Computed values

Task: estimate the DFT-PBEsol result for Co<sub>5</sub>NiCu(11-20) (R3m, No. 160) (thickness t = 3.7 Å).
Answer: density of states within about 0.2 eV of the Fermi energy 1.291 states/eV per atom, electron spin polarization in an energy window around E<sub>F</sub> -76.65 % and largest local magnetic moment (spin contribution) 1.919 μB